P-4m2 InAlP2 doped with 1.4×10²¹ cm⁻³ Be (12.5% of the In sites), periodically doped ordered alloy, neutral impurities, r2SCAN cell parameters from before doping, excluding SOC | r2SCAN meta-GGA (remark: not checked against measurements) | rms hole–impurity matrix element times supercell volume at momentum transfer 0.78 Å⁻¹, 0.21 eV from the band edge 2 eV Å³
2H-MoS2 (P63/mmc) with Ti on 12.5% of the Mo sites (2.3×10²¹ cm⁻³), bulk layered crystal, periodic array of neutral dopants, at the undoped r2SCAN+rVV10 lattice, no spin-orbit coupling | LAK on r²SCAN+rVV10 geometries (remark: not checked against measurements) | rms hole–impurity matrix element times supercell volume at momentum transfer 1.14 Å⁻¹, 0.90 eV from the band edge 87 eV Å³
ZnTe (space group F-43m) doped with 2.8×10²⁰ cm⁻³ As occupying 1.56% of the Te sublattice, neutral dopants in a periodic supercell, lattice constants fixed at the undoped r2SCAN+rVV10 values, without SOC | TASK on r²SCAN geometries (remark: not checked against measurements) | rms hole–impurity matrix element times supercell volume at momentum transfer 0.45 Å⁻¹, 0.14 eV from the band edge 31 eV Å³
InSb (space group F-43m) doped with 9.0×10²⁰ cm⁻³ Ge occupying 6.25% of the Sb sublattice, neutral dopants in a periodic supercell, lattice constants fixed at the undoped r2SCAN+rVV10 values, without SOC | r2SCAN meta-GGA (remark: not checked against measurements) | rms hole–impurity matrix element times supercell volume at momentum transfer 0.68 Å⁻¹, 0.27 eV from the band edge 56 eV Å³
AlP (space group F-43m) doped with 3.8×10²⁰ cm⁻³ C occupying 1.56% of the P sublattice, periodic dopants in the neutral charge state, lattice vectors of the r2SCAN-relaxed undoped host, spin-orbit effects omitted | LAK on r²SCAN geometries (remark: not checked against measurements) | rms hole–impurity matrix element times supercell volume at momentum transfer 0.50 Å⁻¹, 0.12 eV from the band edge 12 eV Å³
Cu-substituted ZnSe (F-43m, Zn-site dopant fraction 6.25%, dopant concentration 1.4×10²¹ cm⁻³), periodic dopants in the neutral charge state, lattice vectors of the r2SCAN-relaxed undoped host, spin-orbit effects omitted | HSE06 on r²SCAN geometries (remark: not checked against measurements) | rms hole–impurity matrix element times supercell volume at momentum transfer 0.78 Å⁻¹, 0.21 eV from the band edge 130 eV Å³
CdTe (space group F-43m) doped with 2.3×10²⁰ cm⁻³ Na occupying 1.56% of the Cd sublattice, neutral dopants in a periodic supercell, lattice constants fixed at the undoped r2SCAN+rVV10 values, without SOC | TASK on r²SCAN geometries (remark: not checked against measurements) | rms hole–impurity matrix element times supercell volume at momentum transfer 0.42 Å⁻¹, 0.12 eV from the band edge 32 eV Å³
Zn-substituted AlAs (F-43m, Al-site dopant fraction 6.25%, dopant concentration 1.4×10²¹ cm⁻³), periodic dopants in the neutral charge state, lattice vectors of the r2SCAN-relaxed undoped host, spin-orbit effects omitted | LAK on r²SCAN geometries (remark: not checked against measurements) | rms hole–impurity matrix element times supercell volume at momentum transfer 0.78 Å⁻¹, 0.18 eV from the band edge 88 eV Å³
GaSb (F-43m) with Cd on 3.12% of the Ga sites (5.5×10²⁰ cm⁻³), periodic array of neutral dopants, at the undoped r2SCAN+rVV10 lattice, no spin-orbit coupling | LAK on r²SCAN geometries (remark: not checked against measurements) | rms hole–impurity matrix element times supercell volume at momentum transfer 0.52 Å⁻¹, 0.30 eV from the band edge 86 eV Å³
GaAlAs2 (P-4m2) with C on 3.12% of the As sites (6.8×10²⁰ cm⁻³), ordered alloy, periodic array of neutral dopants, at the undoped r2SCAN lattice, no spin-orbit coupling | r2SCAN meta-GGA (remark: not checked against measurements) | rms hole–impurity matrix element times supercell volume at momentum transfer 0.55 Å⁻¹, 0.21 eV from the band edge 53 eV Å³
Si3Ge (P-4m2) with a substitutional B concentration of 3.8×10²⁰/cm³ (1.04% of Si lattice sites), ordered-alloy host, neutral dopant superlattice, 4 Si nearest neighbors, lattice fixed at the undoped r2SCAN value, -42m site, without SOC | HSE06 on r²SCAN geometries (remark: not checked against measurements; another form is close in energy, and other methods may prefer it) | rms hole–impurity matrix element times supercell volume at momentum transfer 0.49 Å⁻¹, 0.25 eV from the band edge 11 eV Å³
Zn-substituted GaSb (F-43m, Ga-site dopant fraction 6.25%, dopant concentration 1.1×10²¹ cm⁻³), neutral dopants in a periodic supercell, lattice constants fixed at the undoped r2SCAN+rVV10 values, without SOC | LAK on r²SCAN geometries (remark: not checked against measurements) | rms hole–impurity matrix element times supercell volume at momentum transfer 0.73 Å⁻¹, 0.32 eV from the band edge 69 eV Å³